Formula & System & Theory & Remark & Result \\
\hline
Hf(NMe2)4 adsorbed on hydroxylated monoclinic HfO2(-111), with 2.3 terminal OH, 2.3 bridging OH and 2.3 H2O per nm² & intact molecule, surface coverage 0.76 nm^-2 & r2SCAN+rVV10 & at best metastable, as a reacted form is lower in r2SCAN+rVV10; a bond of the surface opens & shortest bond from adsorbate N to surface Hf 2.40 Å; shortest bond from adsorbate Hf to surface O 2.34 Å; largest change in Hf-N bond length on adsorption 0.191 Å; largest change in C-N bond length on adsorption 0.032 Å; largest change in C-H bond length on adsorption 0.011 Å \\
(CH3)3CNH adsorbed on the Hf/N termination of HfN(100) & - & rev-vdW-DF2 & the program warned about an electronic state & shortest bond from adsorbate N to surface Hf 2.09 Å; C-C bond length within the adsorbate 1.54 Å; C-N bond length within the adsorbate 1.46 Å \\